At the r2SCAN meta-GGA level, triclinic Gd10Lu3Sc3O24 (gadolinium lutetium scandium oxide) in P-1 shows a density ρ of 7.43 g/cc, a signed distance to the hull of all other phases (positive above) of 12 meV/atom and an atomization energy per atom of 7.10 eV atom⁻¹.
At the r2SCAN meta-GGA level, the (001) surface of KLiTa4Te3 in P4/mmm (remark: on the Te side of (001), next to Ta and Te) shows a kinetic barrier to dissociative adsorption of H2 gas with the r2SCAN meta-GGA of 2.24 eV, an adsorption energy ΔE_ads of H2 dissociated into neighboring fragments, calculated with r2SCAN of 1.90 eV and an energy of the H2 dissociation transition state with the r2SCAN functional of 2.24 eV.